r2SCAN predicts that Al on Hf's site in monoclinic HfO2 (P21/c) (charge -1) (remark: such values missed their lab check, which had only other elements; the frozen core may make Hf's shifts 10 to 20% too large) has an initial-state Hf 4f binding-energy shift from the perfect crystal (one atom 3.7 Å from the defect's centre) of -0.40 eV.

r2SCAN gives Ga replacing Hf adjacent to the O vacancy in monoclinic HfZrO4 (No. 7) (-1 charge state, polar o-phase, Hf and Zr ordered on alternate (001) planes, O site with O–Hf = 2.04–2.14 Å (×2) and O–Zr = 2.17 Å (×1)) (remark: such values missed their lab check, which had only other elements; the frozen core may make Hf's shifts 10 to 20% too large) an initial-state Hf 4f binding-energy shift from the perfect crystal (one atom 2.6 Å from the defect's centre) of -0.01 eV, an initial-state Hf 4f binding-energy shift from the perfect crystal (one atom 4.0 Å from the defect's centre) of -0.30 eV and an initial-state Hf 4f binding-energy shift from the perfect crystal (one atom 4.8 Å from the defect's centre) of -0.36 eV.

r2SCAN gives interstitial H in HfSiO4 (I41/amd) (charge -1) (remark: such values missed their lab check, which had only other elements; the frozen core may make Hf's shifts 10 to 20% too large) an initial-state Hf 4f binding-energy shift from the perfect crystal (mean over 2 atoms 2.8 Å from the defect's centre) of -0.31 eV and an initial-state Hf 4f binding-energy shift from the perfect crystal (one atom 4.1 Å from the defect's centre) of -0.53 eV.